Simulation summary

With r²SCAN, we obtain for substitutional Hf on the Y site in B2 YIn (1 of 16 replaced) a N(E) within ~0.4 eV of EF of 0.575 states/eV per atom.
With HSE, we obtain for Nb2VCr21 [No. 12] a N(E) within ~0.4 eV of EF of 0.413 states/eV per atom and a mixing energy relative to VCr7 and NbCr7 in the P4/mmm structure of 3.197 meV atom⁻¹.
Calculations on a neutral Ge vacancy in Si4C3Ge [No. 38] (32-atom simulation cell) with r²SCAN yield a N(E) within ~0.4 eV of EF of 0.103 states/eV per atom.
With GGA-PBEsol, we obtain for LaCoRhPt3 [No. 74] (remark: not the ground state) a N(E) within ~0.4 eV of EF of 1.040 states/eV per atom, a spin polarisation near the Fermi level of -23.99 %, a G_VRH of 76.05 GPa, an E_Hill of 200.3 GPa, a maximum site-projected spin moment of 1.248 μ_B and a mixing energy relative to LaRh2Pt3 and LaCo2Pt3 in the Cmmm structure of 16.10 meV atom⁻¹.
Calculations on substitutional Si on the Ga site in Ca2IrGaO6 [No. 12] (1 of 4 replaced) with r²SCAN+rVV10 yield a N(E) within ~0.4 eV of EF of 0.305 states/eV per atom, a spin polarisation near the Fermi level of -70.06 %, a net spin magnetisation per cell of 6.99 μ_B and a maximum site-projected spin moment of 0.852 μ_B.
With r²SCAN, we obtain for Ti substituting for Hf (12-fold site) in Hf3Ni7 [P-1] (8.33% Ti) a N(E) within ~0.4 eV of EF of 0.653 states/eV per atom.
With GGA-PBEsol, we obtain for Ti2FeCoSb2 [P-4m2] a N(E) within ~0.4 eV of EF of 1.011 states/eV per atom, a spin polarisation near the Fermi level of -24.74 % and a maximum site-projected spin moment of 0.791 μ_B.
With TASK, we obtain for substitutional P on the Sb site (5-fold site) in USb2 (uranium diantimonide) [No. 129] (1 of 16 replaced) a N(E) within ~0.4 eV of EF of 1.099 states/eV per atom, a spin polarisation near the Fermi level of 4.10 % and a maximum site-projected spin moment of 2.274 μ_B.
With GGA-PBEsol, we obtain for Zr2TiMo3N6 [No. 149] a N(E) within ~0.4 eV of EF of 0.338 states/eV per atom.
With GGA-PBEsol, we obtain for CoSiGe [No. 129] a N(E) within ~0.4 eV of EF of 0.461 states/eV per atom.
Calculations on Sn substituting for Ge in MnIrCoGe [F-43m] (25% Sn) with rVV10 yield a N(E) within ~0.4 eV of EF of 0.393 states/eV per atom, a spin polarisation near the Fermi level of 47.89 %, a net spin magnetisation per cell of 20.02 μ_B and a maximum site-projected spin moment of 3.322 μ_B.
With HSE, we obtain for a neutral Cu-on-La antisite defect in La2PdCu3Ge4 [No. 115] (30-atom simulation cell) a N(E) within ~0.4 eV of EF of 0.358 states/eV per atom.
With optB88-vdW, we obtain for IrIn2 [No. 225] a N(E) within ~0.4 eV of EF of 0.459 states/eV per atom.
Calculations on ZrPt5As [P4/mmm] with M11-L yield a N(E) within ~0.4 eV of EF of 0.389 states/eV per atom.
Calculations on V substituting for Pt (site 1 of 3) in TaPt3Se6Te2 [P3m1] (1 in 9) with r²SCAN+D3(BJ) (remark: doubtful: the cells may be in different spin or electronic states, so their differences needn't come from the stated change) yield a N(E) within ~0.4 eV of EF of 0.361 states/eV per atom.
With HSE, we obtain for SmCuSi [No. 194] a N(E) within ~0.4 eV of EF of 0.703 states/eV per atom, a spin polarisation near the Fermi level of 70.15 % and a maximum site-projected spin moment of 5.148 μ_B.
Calculations on substitutional Mg on the Cr site in L12-ordered CrPt3 (1 of 8 replaced) with GGA-PBEsol yield a N(E) within ~0.4 eV of EF of 1.063 states/eV per atom, a spin polarisation near the Fermi level of 57.03 %, a net spin magnetisation per cell of 17.64 μ_B and a maximum site-projected spin moment of 2.680 μ_B.
With r²SCAN, we obtain for a neutral Sn vacancy in NiSnTe4 [No. 10] (24-atom simulation cell) a N(E) within ~0.4 eV of EF of 0.506 states/eV per atom.
With GGA-PBEsol, we obtain for substitutional Co on the Pd site (12-fold site) in Pd5ZnSe [No. 123] (1 of 20 replaced) a N(E) within ~0.4 eV of EF of 0.479 states/eV per atom, a spin polarisation near the Fermi level of -30.97 %, a net spin magnetisation per cell of 1.485 μ_B and a maximum site-projected spin moment of 1.641 μ_B.
Calculations on a neutral Ge vacancy in Mg4Ag3Ge [No. 166] (32-atom simulation cell) with OFR2 yield a N(E) within ~0.4 eV of EF of 0.310 states/eV per atom.
Calculations on Ga substituting for Fe in YFe2O4 [P2/m] (1 in 8) with GGA-PBEsol (remark: doubtful: the moment doesn't fit the electron count, so bands are partly filled on this k-mesh) yield a N(E) within ~0.4 eV of EF of 0.446 states/eV per atom, a spin polarisation near the Fermi level of -7.65 %, a net spin magnetisation per cell of 3.895 μ_B and a maximum site-projected spin moment of 3.466 μ_B.
With r²SCAN, we obtain for substitutional La on the Ba site (12-fold site) in Ba8Sr6Ir [No. 148] (1 of 16 replaced) a N(E) within ~0.4 eV of EF of 1.313 states/eV per atom.
Calculations on substitutional Ga on the Al site (next to 8 Ni) in Ni3CuAl4 [No. 47] (1 of 16 replaced) with GGA-PBEsol yield a N(E) within ~0.4 eV of EF of 0.339 states/eV per atom.
Calculations on a neutral Ni-on-Rh antisite defect (site 1 of 3) in Ta2Rh3Ni3 [No. 47] (32-atom simulation cell) with GGA-PBEsol yield a N(E) within ~0.4 eV of EF of 0.498 states/eV per atom.
Calculations on substitutional Pb on the In site in Cu3Au-type Pt3In (x_Pb = 25%) with WC yield a N(E) within ~0.4 eV of EF of 0.639 states/eV per atom.
With r²SCAN, we obtain for substitutional Zr on the Y site in YScGa [No. 129] (1 of 8 replaced) a N(E) within ~0.4 eV of EF of 1.031 states/eV per atom.
With HSE12s, we obtain for substitutional Al on the Ni site in Sr2NiCuSb2 [No. 187] (1 of 4 replaced) (remark: doubtful) a N(E) within ~0.4 eV of EF of 0.190 states/eV per atom.
With MVS, we obtain for substitutional Cd on the Hf site (6-fold site) in Hf3Si2 [No. 127] (1 of 18 replaced) a N(E) within ~0.4 eV of EF of 0.468 states/eV per atom.
With r²SCAN+SOC, we obtain for a neutral Pd vacancy in PtPd3Cu3 [No. 148] (28-atom simulation cell) a N(E) within ~0.4 eV of EF of 0.823 states/eV per atom.
With OFR2, we obtain for substitutional Br on the B site (site 1 of 2) in beta-molybdenum diboride [No. 166] (1 of 16 replaced) a N(E) within ~0.4 eV of EF of 0.288 states/eV per atom.
With HISS, we obtain for substitutional Na on the Sr site in SrCaGa4 [No. 216] (x_Na = 25%) a N(E) within ~0.4 eV of EF of 0.378 states/eV per atom.
With BLYP, we obtain for a neutral Sr vacancy in SrMg3Cu [No. 11] (60-atom simulation cell) a N(E) within ~0.4 eV of EF of 0.536 states/eV per atom.